Calculated properties

At the PET-MAD-S 1.6 (machine-learned potential) level, Nb2MoPd in P4/mmm, tetragonal shows a C44 of 60.31 GPa, a Poisson's ratio (Voigt–Reuss–Hill average) of 0.359, a polycrystalline longitudinal sound velocity of 5.187 km s⁻¹, a polycrystalline shear wave velocity of 2.434 km s⁻¹ and a Debye temperature Θ_D from the average sound velocity of 319.2 K.

According to PET-OMAD-S (machine-learned potential), Y3AgZn2 in P-3m1 has a C44 of 24.27 GPa, a Poisson's ratio (Voigt–Reuss–Hill average) of 0.310, a polycrystalline longitudinal sound velocity of 3.993 km s⁻¹, a polycrystalline shear wave velocity of 2.095 km s⁻¹ and a Debye temperature Θ_D from the average sound velocity of 248.0 K.

According to PET-MAD-S 1.6 (machine-learned potential), BaInSb in P3m1, trigonal has a C44 of 26.20 GPa, a Poisson's ratio (Voigt–Reuss–Hill average) of 0.300, a polycrystalline longitudinal sound velocity of 3.112 km s⁻¹, a polycrystalline shear wave velocity of 1.663 km s⁻¹ and a Debye temperature Θ_D from the average sound velocity of 167.0 K.

According to SevenNet-l3i5 (machine-learned potential), LaRuRhP2 in I-4m2 has a C44 of 12.60 GPa, a Poisson's ratio (Voigt–Reuss–Hill average) of 0.370, a polycrystalline longitudinal sound velocity of 4.240 km s⁻¹, a polycrystalline shear wave velocity of 1.925 km s⁻¹ and a Debye temperature Θ_D from the average sound velocity of 246.8 K.

According to MACE-MPA-0 (machine-learned potential), BeHg4S4Se in R3m, rhombohedral has a C44 of 12.68 GPa, a Poisson's ratio (Voigt–Reuss–Hill average) of 0.398, a polycrystalline longitudinal sound velocity of 3.163 km s⁻¹, a polycrystalline shear wave velocity of 1.303 km s⁻¹ and a Debye temperature Θ_D from the average sound velocity of 149.9 K.

At the DFT-PBEsol level, KH3N3C3O3Cl in R3m, rhombohedral (remark: doubtful: it relaxed to a cell whose proportions differ from the given one's by over 8%) shows a C44 of 0.30 GPa.

At the PET-MAD-S 1.6 (machine-learned potential) level, MoSiC2 in R3m, rhombohedral shows a C44 of 81.96 GPa, a Poisson's ratio (Voigt–Reuss–Hill average) of 0.283, a polycrystalline longitudinal sound velocity of 8.189 km s⁻¹, a polycrystalline shear wave velocity of 4.505 km s⁻¹ and a Debye temperature Θ_D from the average sound velocity of 662.2 K.

According to PET-OMat-S (machine-learned potential), ReFePt in P3m1, trigonal (remark: not the ground state) has a C44 of 99.55 GPa, a Poisson's ratio (Voigt–Reuss–Hill average) of 0.217, a polycrystalline longitudinal sound velocity of 3.924 km s⁻¹, a polycrystalline shear wave velocity of 2.358 km s⁻¹ and a Debye temperature Θ_D from the average sound velocity of 321.1 K.

At the MACE-MPA-0 (machine-learned potential) level, MgLaNiSi2 in I-4m2 shows a C44 of 67.04 GPa, a Poisson's ratio (Voigt–Reuss–Hill average) of 0.238, a polycrystalline longitudinal sound velocity of 5.975 km s⁻¹, a polycrystalline shear wave velocity of 3.502 km s⁻¹ and a Debye temperature Θ_D from the average sound velocity of 436.6 K.

At the PET-MAD-S 1.6 (machine-learned potential) level, CsBiSeTe in R3m, rhombohedral shows a C44 of 19.11 GPa, a Poisson's ratio (Voigt–Reuss–Hill average) of 0.275, a polycrystalline longitudinal sound velocity of 2.829 km s⁻¹, a polycrystalline shear wave velocity of 1.576 km s⁻¹ and a Debye temperature Θ_D from the average sound velocity of 155.7 K.

According to PET-MAD-S 1.6 (machine-learned potential), Ag5In in P-6m2 has a C44 of 28.00 GPa, a Poisson's ratio (Voigt–Reuss–Hill average) of 0.336, a polycrystalline longitudinal sound velocity of 3.284 km s⁻¹, a polycrystalline shear wave velocity of 1.631 km s⁻¹ and a Debye temperature Θ_D from the average sound velocity of 206.4 K.

According to PET-OMAD-S (machine-learned potential), TiCu2 in P6/mmm, hexagonal has a C44 of 30.38 GPa, a Poisson's ratio (Voigt–Reuss–Hill average) of 0.329, a polycrystalline longitudinal sound velocity of 5.213 km s⁻¹, a polycrystalline shear wave velocity of 2.630 km s⁻¹ and a Debye temperature Θ_D from the average sound velocity of 376.0 K.

According to PET-OMAD-S (machine-learned potential), CsNa2I3 in P-3m1, trigonal has a C44 of 9.53 GPa, a Poisson's ratio (Voigt–Reuss–Hill average) of 0.297, a polycrystalline longitudinal sound velocity of 2.320 km s⁻¹, a polycrystalline shear wave velocity of 1.247 km s⁻¹ and a Debye temperature Θ_D from the average sound velocity of 121.9 K.

According to MACE-MPA-0 (machine-learned potential), Pt5Mg in P4/mmm has a C44 of 77.35 GPa, a Poisson's ratio (Voigt–Reuss–Hill average) of 0.355, a polycrystalline longitudinal sound velocity of 4.089 km s⁻¹, a polycrystalline shear wave velocity of 1.936 km s⁻¹ and a Debye temperature Θ_D from the average sound velocity of 259.5 K.

At the PET-OMAD-S (machine-learned potential) level, BeAg2SiS4 in I-4, tetragonal shows a C44 of 24.70 GPa, a Poisson's ratio (Voigt–Reuss–Hill average) of 0.361, a polycrystalline longitudinal sound velocity of 5.014 km s⁻¹, a polycrystalline shear wave velocity of 2.340 km s⁻¹ and a Debye temperature Θ_D from the average sound velocity of 296.3 K.

According to MACE-MPA-0 (machine-learned potential), Ba3Au2Hg2As4 in P-3m1, trigonal has a C44 of 19.79 GPa, a Poisson's ratio (Voigt–Reuss–Hill average) of 0.271, a polycrystalline longitudinal sound velocity of 3.204 km s⁻¹, a polycrystalline shear wave velocity of 1.797 km s⁻¹ and a Debye temperature Θ_D from the average sound velocity of 195.4 K.